DFT results

Formula & Space group & Case & Functional & Remark & Result \\
\hline
monoclinic gallium oxide & - & zirconium on the gallium site complexed with sulfur on the oxygen site & HSE06 & S_O–Zr_Ga(+5) may not be converged; the host may rearrange around S_O–Zr_Ga(+5) & metastable charge-state transition level (5+/4+) referenced to the VBM 1.49 eV; metastable charge-state transition level (5+/4+) under the CBM 2.69 eV \\
monoclinic hafnium oxide & P2$_{1}$/c, #14 & tin on the hafnium site complexed with carbon on the oxygen site & HSE06 & - & metastable charge-state transition level (-/2-) referenced to the VBM 3.00 eV; metastable charge-state transition level (-/2-) under the CBM 2.69 eV \\
monoclinic zirconia & - & magnesium on the zirconium site complexed with calcium on the zirconium site & r2SCAN & - & metastable charge-state transition level (3-/4-) referenced to the VBM 1.13 eV \\
theta-Al2O3 & C2/m & Mg on Al's site next to a vacancy of O & HSE06 & - & metastable charge-state transition level (+/0) referenced to the VBM 4.00 eV; metastable charge-state transition level (+/0) under the CBM 2.57 eV; metastable charge-state transition level (0/-) referenced to the VBM 3.53 eV; metastable charge-state transition level (0/-) under the CBM 3.04 eV \\
HfZrO4 & Pc & W on Hf's site, an ordered alloy & HSE06 & some electrons of W_Hf(-3) may be the host's own & metastable charge-state transition level (2-/3-) referenced to the VBM 4.99 eV; metastable charge-state transition level (2-/3-) under the CBM 0.59 eV \\
hexagonal lanthanum oxide & P-3m1, #164 & lanthanum vacancy & r2SCAN & - & metastable charge-state transition level (2-/3-) referenced to the VBM 0.39 eV \\
ZrSiO4 & I41/amd & F on O's site next to Y on Zr's site & r2SCAN & - & metastable charge-state transition level (0/-) referenced to the VBM 5.30 eV \\
β-Si3N4 & P63/m & C on Si's site next to a vacancy of Si & r2SCAN & C_Si–v_Si(-4) may not be converged; C_Si–v_Si can rearrange into a lower defect & metastable charge-state transition level (3-/4-) referenced to the VBM 2.72 eV \\
alpha-quartz silica & P3$_{2}$21, #154 & fluorine interstitial complexed with the fluorine interstitial & HSE06 & - & metastable charge-state transition level (-/2-) referenced to the VBM 3.05 eV; metastable charge-state transition level (-/2-) under the CBM 4.73 eV \\
rutile TiO2 & P42/mnm & vacancy of Ti next to interstitial H & HSE06 & sensitive to the host's soft mode; the host may rearrange around v_Ti–H_i(+1); the host may rearrange around v_Ti–H_i(0) & metastable charge-state transition level (+/0) referenced to the VBM 1.27 eV; metastable charge-state transition level (+/0) under the CBM 2.11 eV \\
cubic Sc2O3 & Ia-3 & F on O's site next to Mg on Sc's site & HSE06 & - & metastable charge-state transition level (0/-) referenced to the VBM 5.61 eV; metastable charge-state transition level (0/-) under the CBM 0.09 eV \\
InP (indium phosphide) & - & indium vacancy complexed with nitrogen on the phosphorus site & HSE06 & N_P–v_In(0) can rearrange into a lower defect; the host may rearrange around N_P–v_In(0); N_P–v_In can rearrange into a lower defect & metastable charge-state transition level (0/-) referenced to the VBM 0.56 eV; metastable charge-state transition level (0/-) under the CBM 0.80 eV \\
rutile germanium dioxide & P4$_{2}$/mnm, #136 & hydrogen interstitial complexed with a germanium vacancy & r2SCAN & the host may rearrange around v_Ge–H_i(0); v_Ge–H_i can rearrange into a lower defect & metastable charge-state transition level (0/-) referenced to the VBM 0.27 eV \\
rutile tin dioxide & P4$_{2}$/mnm, #136 & niobium on the tin site complexed with nitrogen on the oxygen site & r2SCAN & N_O–Nb_Sn(+6) may not be converged; the host may rearrange around N_O–Nb_Sn(+6) & metastable charge-state transition level (6+/5+) referenced to the VBM 0.00 eV \\
hafnon (hafnium silicate) & - & nitrogen on the oxygen site complexed with fluorine on the oxygen site & HSE06 & F_O–N_O(+5) may not be converged; the host may rearrange around F_O–N_O(+5) & metastable charge-state transition level (5+/4+) referenced to the VBM 0.75 eV; metastable charge-state transition level (5+/4+) under the CBM 6.49 eV \\
GaAs (gallium arsenide) & - & arsenic vacancy complexed with magnesium on the gallium site & r2SCAN & - & metastable charge-state transition level (2+/+) referenced to the VBM 0.06 eV; metastable charge-state transition level (+/0) referenced to the VBM -0.19 eV \\
GaSb (gallium antimonide) & - & antimony vacancy complexed with silicon on the antimony site & r2SCAN & Si_Sb–v_Sb(-2) can rearrange into a lower defect; the host may rearrange around Si_Sb–v_Sb(-2); Si_Sb–v_Sb can rearrange into a lower defect & metastable charge-state transition level (-/2-) referenced to the VBM 0.31 eV \\
bixbyite In2O3 & Ia-3 & C on O's site next to F on O's site & r2SCAN & C_O–F_O(+7) may not be converged & metastable charge-state transition level (7+/6+) referenced to the VBM 0.20 eV \\
ZnTe & F-43m & Al on Zn's site next to Cl on Te's site & r2SCAN & the host may rearrange around Al_Zn–Cl_Te(0); Al_Zn–Cl_Te can rearrange into a lower defect & metastable charge-state transition level (+/0) referenced to the VBM 0.71 eV \\
wurtzite GaN & P63mc & As on N's site next to interstitial Be & r2SCAN & the host may rearrange around As_N–Be_i(0) & metastable charge-state transition level (+/0) referenced to the VBM 2.22 eV \\
ZnO (zinc oxide) & - & nitrogen on the oxygen site complexed with magnesium on the zinc site & HSE06 & - & metastable charge-state transition level (2+/+) referenced to the VBM 0.46 eV; metastable charge-state transition level (2+/+) under the CBM 2.07 eV; metastable charge-state transition level (+/0) referenced to the VBM 0.26 eV; metastable charge-state transition level (+/0) under the CBM 2.27 eV \\
ZnSe (zinc selenide) & - & indium on the zinc site complexed with chlorine on the selenium site & HSE06 & - & metastable charge-state transition level (2+/+) referenced to the VBM 1.64 eV; metastable charge-state transition level (2+/+) under the CBM 0.78 eV; metastable charge-state transition level (+/0) referenced to the VBM 1.60 eV; metastable charge-state transition level (+/0) under the CBM 0.81 eV \\
CuAu-I ordered InGaAs2 & P-4m2 & Be on Ga's site next to a vacancy of As, an ordered alloy & HSE06 & - & metastable charge-state transition level (2+/+) referenced to the VBM 0.35 eV; metastable charge-state transition level (2+/+) under the CBM 0.28 eV \\
AlN (aluminum nitride) & - & nitrogen self-interstitial complexed with the hydrogen interstitial & r2SCAN & H_i–N_i(-4) may not be converged & metastable charge-state transition level (3-/4-) referenced to the VBM 4.05 eV \\
diamond cubic Si & Fd-3m & Sb on Si's site next to interstitial Cl & r2SCAN & Sb_Si–Cl_i(+2) is lower with its parts further apart & metastable charge-state transition level (2+/+) referenced to the VBM 0.42 eV \\